First-principles data

cubic Co-Al compound Co7Al [No. 225] by DFT-PBEsol => net moment 1.2 μB per atom
tetragonal Co-Ni compound Co3Ni5 [No. 123], on the lattice of Co3Cu5 by PBEsol+SOC => net moment 1.0 μB per atom
rhombohedral La-Co-Pd compound La3Co7Pd2 [No. 166] by PBEsol+SOC => net moment 0.6 μB per atom
rhombohedral SnB2VO6 [No. 148] by DFT (r2SCAN) => net moment 0.1 μB per atom
tetragonal uranium nickel phosphide UNi2P2 [No. 139], +2.25% uniaxial strain along [110], other dimensions held by PBEsol+SOC => net moment 0.3 μB per atom
FeRu5Si4 [P4/mmm] by DFT (r2SCAN) (remark: not the ground state) => net moment 0.4 μB per atom
rhombohedral MnSe2 (manganese diselenide) [No. 166] by DFT (LDA) => net moment 0.9 μB per atom [observed: MnSe2 (P-3m1): saturation moment per atom = 1.3 μB (monolayer, film, approximate, MBE-grown on GaSe-seeded GaAs)]
Mg3Mn3Se2Te4 [P3m1] by DFT-PBEsol => net moment 1.2 μB per atom
rhombohedral Cr-Fe-Co-Al compound CrFeCo4Al2 [No. 166] by PBEsol+SOC => net moment 1.0 μB per atom
cubic Fe-Mn-Pd compound Fe2MnPd [No. 225] by DFT (LDA) => net moment 2.1 μB per atom
monoclinic iron silicide Fe5Si [No. 12], spins ferromagnetic by DFT-PBEsol => net moment 1.6 μB per atom
tetragonal cobalt copper oxide CoCuO4 [No. 109], at 12 GPa by MS0 => net moment 0.3 μB per atom